Ca2NBr (calcium nitride bromide) in R-3m, (10-14) surface plane by r2SCAN+rVV10 -> ionization energy 3.80 eV